DFT results

When brittle cleavage along a (100) sheet of Mo solutes occupying Ti lattice sites in titanium mononitride [No. 225] (2.79 Mo per nm² or 1 per 4 primitive cells of the plane, neutral cell, cut between atomic planes 2.12 Å apart, with Ti and N outermost on both sides) is calculated with RPBE on rescaled r2SCAN geometries (remark: not checked against measurements), the change in the work of rigid separation from the pure host value, per molybdenum atom is 0.15 eV, the peak cohesive stress in unrelaxed cleavage, approximated by the stress at r2SCAN's peak-stress opening is 28.3 GPa and the relative change in cohesive strength vs. the pure crystal (estimated at the r2SCAN peak-stress separation) is 5.0 %.